Calculated properties

cubic diamond (C), $\mathrm{B_{i}}$, net charge +1 e by r²SCAN + T-matrix (remark: not checked against measurements) → resonant phonon-scattering frequency 8.0 THz
α-Al2O3 (space group R-3c), Ge on Al's site, charge -3, Ge relaxed off the site by r²SCAN + T-matrix (remark: not checked against measurements; the defect's scattering is probably a little low; a weak resonance can come from the cell's size) → resonant phonon-scattering frequency 3.0 THz
zinc-blende SiC, $\mathrm{Pb_{C}}$, charge state q = 0 by r²SCAN + T-matrix (remark: not checked against measurements) → resonant phonon-scattering frequency 3.0 THz
AlN, $\mathrm{H_{N}}$, net charge +2 e by r²SCAN + T-matrix (remark: not checked against measurements; the defect's scattering is probably a little low; a weak resonance can come from the cell's size) → resonant phonon-scattering frequency 4.2 THz